non-crystalline In–Ga–Zn oxide with [In]:[Ga]:[Zn] = 2:1:1, Ga atom (with a share of the trapped electrons; neighbours O at 1.82, 1.83 and 1.91 Å; nearest metal Ga at 2.48 Å; 3.33 Å from the defect) at an O vacancy holding one H (charge -1; as H on metal; the missing O was bonded to 1 In, 1 Ga and 1 Zn; nearest metals Zn at 1.9 Å, In at 2.2 Å, Ga at 2.4 Å, Ga at 3.0 Å and Ga at 3.4 Å) by r2SCAN ΔSCF (remark: not checked against measurements; a learned potential made the glass; metals trap two of the electrons, and in HSE06 such forms are almost never as stable as charge +1; includes a lasting rearrangement of the glass; without the cell's charged background, about 0.2 eV higher per unit of positive charge) → gallium 2p core-level binding energy minus its mean value in the film without defects -0.59 eV
O-transfer step from adsorbed CF₂O to the Ru(0001) surface, CF₂O* → CF₂* + O* by optB88-vdW//rev-vdW-DF2 (remark: the same calculation in rev-vdW-DF2 missed its lab check) → Ea from the adsorbed reactant 0.72 eV, ETS − E(gas-phase reactant) -0.19 eV
GaAs (F-43m), in shear on (111) along [-1-12], other stresses relaxed by DFT-r2SCAN → minimum eigenvalue of the acoustic tensor at 28% shear strain 4.9 GPa
adsorbate-free β-Ga₂O₃(010), C atom (in C5H7O2; bonded to H and 2 C) of reacted acetylacetone (enol) (split into C5H7O2 (on Ga) and H (on O)), at a coverage of 0.73/nm² by PBEsol ΔSCF on r2SCAN+rVV10 geometries (remark: not checked against measurements; the surface is metastable, as it has a lower form; other products may be lower) → C 1s binding energy shift relative to C bonded to H and 2 C in gas-phase acetylacetone 0.42 eV
non-crystalline In–Ga–Zn oxide with [In]:[Ga]:[Zn] = 3:1:1, O atom (neighbours Ga at 1.95 Å (which has 5 O), In at 2.12 Å (6 O), In at 2.18 Å (6 O), In at 2.18 Å (6 O)), undefected host, quenched structure no. 3 by LAK ΔSCF on r2SCAN geometries (remark: not checked against measurements; a learned potential made the glass) → oxygen 1s core-level binding energy minus its mean value in the film without defects -0.07 eV
amorphous InGaZnO4, O atom (bonded to 2 In and 1 Ga; 3.18 Å from the defect) at an O vacancy (charge 0; the missing O was bonded to 1 In and 3 Zn; nearest metals Zn at 1.6 Å, Zn at 1.8 Å, In at 1.9 Å, Zn at 2.5 Å and Ga at 3.3 Å) by DFT-r2SCAN (remark: not checked against measurements; a learned potential made the glass; with the core hole its sign may differ) → initial-state contribution to the O 1s binding energy shift from the average over O atoms in the defect-free film -0.04 eV, initial-state O 1s core-level binding energy shift relative to the same atom in the defect-free structure -0.07 eV
the gas-phase reaction Mo(CO)5(thf) → Mo(CO)4(thf) + CO, thf: tetrahydrofuran by a collision-limit estimate on ωB97M-V//PBE0-D3(BJ) (remark: not checked against measurements) → maximum possible log10 k∞ at 200 °C, k∞ in s⁻¹ 3.4, maximum possible log10 k∞ at 300 °C, k∞ in s⁻¹ 6.0, maximum possible log10 k∞ at 400 °C, k∞ in s⁻¹ 7.8
SrTiO₃ perovskite, (001) film clamped to the lattice of BaSnO3, space group Ima2, pseudocubic axes a ≤ b by r2SCAN+rVV10 (remark: not checked against measurements; omits the quantum motion that keeps real SrTiO3 non-polar) → average polar shift of Ti in the a direction 0.210 Å, average polar displacement of Ti along b 0.210 Å, average polar displacement of Ti along c 0.000 Å
non-crystalline In–Ga–Zn oxide with [In]:[Ga]:[Zn] = 4:1:1, O atom (bonded to 4 In at 2.13 to 2.30 Å), undefected host, quenched structure no. 3 by DFT-r2SCAN (remark: such values missed their lab check; a learned potential made the glass) → C_Q(¹⁷O) -2.44 MHz, EFG asymmetry parameter η 0.89
rutile-type TiO₂ with 2 substitutional Al on the Ti sublattice and 1 vacancy on the O sublattice per 16-formula-unit cell, lowest-energy configuration found, (100) film under +1% biaxial strain, space group P1, ideal rutile axes by r2SCAN+rVV10 (remark: this method missed its lab check; the rutile cell can't hold a distortion that may lower it; the cell is polar, so this may be a frozen ferroelectric's response; r2SCAN+rVV10 missed a lab check of how strain shifts anatase's soft mode; undoped rutile TiO2 comes out much too soft) → soft-mode frequency ωs in the a direction 79 1/cm, soft TO mode frequency for E ∥ b 79 1/cm, c-axis soft-mode frequency 57 1/cm, fraction of the a-axis ionic permittivity due to the soft mode 0.22, Δε_soft/ε_ion along b 0.27, proportion of the ionic dielectric response along c arising from the soft phonon 0.65
(011̄2) facet of InF₃, reaction In* + 3 F* + 2 SiCl4(g) → In vacancy + InFCl2(g) + 2 SiFCl3(g) at a top In atom (originally bonded to 6 F), 1.17 nm^2 surface supercell by r2SCAN+rVV10 (remark: this method missed its lab check on which materials etch) → overall reaction energy per atom removed 2.73 eV
otherwise bare Si(001)-2×1 surface with rebonded SB-type steps, reaction H* + H* → H2(g) (recombinative desorption) at the two atoms of the upper terrace's last dimer (Si-H and Ge-H), periodic surface cell, 4.73 nm² by r2SCAN+rVV10 (remark: the steps were kept buckled, though a level form with spins is lower in some methods) → d(H–H) at the TS (bond formed) 0.97 Å, R(Si-H) in the transition-state geometry, bond broken 1.67 Å, R(Ge-H) in the transition-state geometry, bond broken 2.13 Å, lower limit of the transition-state imaginary frequency 752 1/cm
CH* on Si-terminated tetragonal WSi₂(112), cell cross-section 1.24 nm^2 by rev-vdW-DF2 (remark: not checked against measurements) → average formation energy per adsorbate with respect to CH₄ and H₂ gases, 0.8 adsorbates/nm² 0.76 eV, average formation energy per adsorbate with respect to CH₄ and H₂ gases, 3.2 adsorbates/nm² 0.85 eV, average formation energy per adsorbate with respect to CH₄ and H₂ gases, 9.6 adsorbates/nm² 1.26 eV
N₂ on Si-precovered (16.1 nm⁻²), Si-terminated CoSi₂(111), cell cross-section 1.12 nm^2 by rev-vdW-DF2 (remark: this method missed its lab check on clean surfaces) → energy of adsorption (negative = exothermic) -0.08 eV, adsorption energy penalty vs. the clean surface (positive = weaker binding) 0.01 eV
a free-standing (110) film of 8 cation layers cut from rutile (P42/mnm) TiO2, bare by r2SCAN+rVV10 (remark: the same calculation in HSE06 missed its lab check; the k-mesh can miss a band edge) → ionization energy from the bulk VBM averaged over both surfaces 7.48 eV
germanium (Ge) (Fd3̄m), Ge-site Sb at the (111) ISF, net charge +1 e by HSE06 on r2SCAN geometries (VASP) (remark: not checked against measurements) → E_seg at the site nearest the fault plane, negative for binding -0.059 eV